First-principles data

Within DFT-r2SCAN, a Ga atom (with a share of the trapped electrons; neighbours O at 1.88, 1.91 and 2.04 Å; nearest metal Zn at 2.37 Å; 5.64 Å from the defect) at interstitial H (charge -1; as a hydroxyl; nearest metals Ga at 2.4 Å, Ga at 2.4 Å, Ga at 2.6 Å, Ga at 2.9 Å and Ga at 3.0 Å) in amorphous Ga-Zn mixed oxide with a molar Ga-to-Zn ratio of 2:1 (remark: not checked against measurements; a learned potential made the glass; metals trap two of the electrons; includes a lasting rearrangement of the glass; without the cell's charged background, about 0.2 eV higher per unit of positive charge; with the core hole its sign may differ) is found to have an initial-state chemical shift of the Ga 1s binding energy from its mean in the defect-free film of -0.25 eV and an initial-state chemical shift of the Ga 1s XPS binding energy from the same atom's defect-free value of -0.39 eV.